We ran MACE-MPA-0 (machine-learned potential) on Ag2Cr3Se5STe in P31m (remark: doubtful: the cell and its end members may not have kept one structure) and found that its ΔH_mix relative to Ag2Cr3S6Te (P-62m) and Ag2Cr3Se6Te (P-62m) is -5.930 meV atom⁻¹.